Formula; Symmetry; Functional; Remark; Enthalpy of mixing ΔH_mix from the P2 end members YScTa2O8 and YScNb2O8 [meV atom⁻¹]
YScTaNbO8; P2; DFT-PBEsol; doubtful: it includes the strain energy of another functional's geometry; 0.835